Computed values

## V5Pd7 in C2/m, (100) surface, film thickness 12.2 Å
HSE06 results
work function: 4.4 eV

## Ta2WMn in Pmma, (001) surface, 8.8 Å film
LDA results
work function: 5.1 eV

## Zr2Nb2CN3 in R3m, (11-20) surface, film thickness 4.8 Å
HSE06 results
work function: 3.2 eV

## Pt5Al in P4/mmm, (110) surface, film thickness 7.9 Å
HSE06 results
work function: 5.3 eV

## BaLaTe2 in R-3m, (11-20) surface, film thickness 11.6 Å
optB86b-vdW results
work function: 2.7 eV

## ZrV2Te6, nanosheet
PBEsol results
work function: 4.7 eV

## La2PdGa in P4/mmm, (110) surface, film thickness 5.1 Å
r2SCAN+SOC results
work function: 2.6 eV

## RuIrO4 in I41md, (110) surface, 8.9 Å film
HSE06 results
work function: 6.2 eV

## SrPtZn, (10-10) film, about 12 Å thick (on the ordered crystal's own axes), with Ca for the outermost Sr
HSE06 results
work function: 2.7 eV

## VWCr2 in Fm-3m, (110) surface, film thickness 4.2 Å
MVS results
work function: 4.8 eV

## RhAu4 in I4/m, (100) surface, 9.5 Å film
HSEsol results
work function: 5.4 eV

## Ca2Au6Sb in P-3m1, (10-10) surface, film thickness 5.5 Å
r2SCAN results
work function: 3.9 eV

## AgAuPdSn in F-43m, (110) surface, film thickness 18.4 Å
PBEsol results
work function: 4.6 eV

## Pd in R-3m, (0001) surface, film thickness 20.4 Å
PBEsol results
work function: 5.4 eV
measured: Pd (fcc, Fm-3m): work function 4.97 eV (photoelectric)

## Au7Ag6 in R-3m, (10-11) surface, film thickness 9.3 Å
HSE06 results
work function: 4.5 eV

## BaAg2Ge2 in I4/mmm, (100) surface, film thickness 6.8 Å
PBEsol results
work function: 3.7 eV

## Sn2O3, P substituting for Sn (6-fold site) in a sheet, 1 in 12
r2SCAN results
remark: doubtful
work function: 3.3 eV

## MgGa2 in I4/mmm, (110) surface, 8.6 Å film
HSE06 results
remark: doubtful
work function: 3.8 eV

## SrPtGa3 in I4mm, (100) surface, film thickness 6.5 Å
r2SCAN+SOC results
work function: 3.8 eV

## Ni2AuAgSn4 in C2/m, (010) surface, film thickness 8.2 Å
LDA results
work function: 4.6 eV

## SnZnS2 in P63mc, nanosheet, 4-layer
MS0 results
remark: doubtful
work function: 3.4 eV

## ZrNiGe in P63mc, (10-10) surface, film thickness 7.1 Å
PBEsol results
work function: 4.9 eV

## Ti2Ru in Cmcm, (010) surface, film thickness 13.2 Å
BEEF-vdW results
work function: 4.5 eV

## NbWS4 in Cm, sheet, 2 layers
r2SCAN+D3(BJ) results
work function: 6.1 eV